Calculations on the (001) surface of tetragonal Ti3Ni4Sb4 (No. 121) (terminated by TiSb2 over 2 Ni) with r2SCAN meta-GGA yield a workfunction of 4.46 eV.
With r²SCAN+rVV10, we obtain for beta′-As2Te3 (No. 11) a theoretical band gap E_g of 0.40 eV. Experimentally, As2Te3 (monoclinic, C2/m) has a band gap of 1.0 eV (0 K).
Calculations on the (111) surface of γ′-Ni3Al (No. 221) (terminated by Ni3Al over Ni3Al) with r2SCAN meta-GGA yield a workfunction of 4.84 eV.
Calculations on a complex of a sodium dopant on a tin site and a fluorine dopant on an oxygen site in alpha-SnO with HSE06 hybrid DFT yield an association energy (energy released on pairing) for F_O^{+1} + Na_Sn^{-1} ⇌ (F_O–Na_Sn)^{0} of 0.54 eV.
Calculations on the (001) surface of monoclinic CsNS2O4F2 (No. 14) (terminated by F over O, from the bulk band edges) with HSE06 hybrid DFT yield an IP of 8.84 eV.
Calculations on the (100) surface of SrB4O7 (Pmn21) (ending in B over 2 O, from the bulk band edges) with HSE06 hybrid DFT yield an electron affinity χ of -0.11 eV.
With r2SCAN meta-GGA, we obtain for the (110) surface of cubic Y2O3 (No. 206) (terminated by YO3 over 2 Y, 3 O, Y, YO2, O, 2 Y, O, YO2, Y, 3 O, 2 Y, YO3 and YO2, from the bulk band edges) an electron affinity χ of 0.46 eV. As measured, Y2O3 (Ia-3) has an electron affinity of 1.84 eV.
With r2SCAN meta-GGA, we obtain for the neutral zinc vacancy in cubic ZnNiCr4S8 (No. 216) (Zn-rich) an E_f of 2.91 eV.
Calculations on F on O's site in AgCoO2 (P63/mmc) (site 4e at 0 0 0.09) with HSE06 hybrid DFT (remark: further charges may be stable) yield a (+1/0) thermodynamic transition level above the valence band edge of 2.05 eV and a (+1/0) thermodynamic transition level below the conduction band edge of 0.71 eV.
With HSE06 hybrid DFT, we obtain for the (010) surface of beta-SnS (Cmcm) (ending in Sn over S, from the bulk band edges) an IP of 4.26 eV. As measured, SnS (Pnma) has an ionisation energy of 4.71 eV (single crystal, 300 K, XPS).
Calculations on the hydrogen vacancy in monoclinic KH3Se2O8 (No. 14) (Wyck. 4e, frac. coords [0.23, 0.57, 0.5]) with r²SCAN with HSE06 band edges yield a (+1/-1) thermodynamic transition level above the valence band edge of 1.79 eV and a (+1/-1) thermodynamic transition level below the conduction band edge of 4.03 eV.
With r²SCAN with HSE06 band edges, we obtain for Li on Sr's site in SrZr(PO4)2 (P-1) (in the growth that favours it most) (remark: further charges may be stable) a defect formation energy of the 0 charge state for E_F at the valence band edge of 2.30 eV and a defect formation energy of the -1 charge state for E_F at the valence band edge of 3.96 eV.
Calculations on magnesium on the arsenic site in tetragonal AgMgAsO4 (No. 82) with r²SCAN with HSE06 band edges (remark: further charges may be stable) yield a (0/-1) thermodynamic transition level above the valence band edge of 1.77 eV, a (0/-1) thermodynamic transition level below the conduction band edge of 1.74 eV, a (-1/-2) thermodynamic transition level above the valence band edge of 2.98 eV and a (-1/-2) thermodynamic transition level below the conduction band edge of 0.54 eV.
With HSE06 hybrid DFT, we obtain for the (110) surface of ScZrMoO6 (P42nm) (ending in O over 2 O, from the bulk band edges) an IP of 6.73 eV.
With HSE06 hybrid DFT, we obtain for the (101) surface of chalcopyrite MgSnP2 (terminated by a half-occupied layer of P over Mg, P and Sn, from the bulk band edges) an electron affinity χ of 3.13 eV.
With r²SCAN with HSE06 band edges, we obtain for a manganese dopant on a niobium site in scheelite LuNbO4 (No. 88) an unpaired-electron count n_unp at a net charge of +2 of 0.00, an unpaired-electron count n_unp at a net charge of +1 of 1, an unpaired-electron count n_unp at a net charge of 0 of 2, an unpaired-electron count n_unp at a net charge of -1 of 3, an unpaired-electron count n_unp at a net charge of -2 of 4 and an unpaired-electron count n_unp at a net charge of -3 of 5.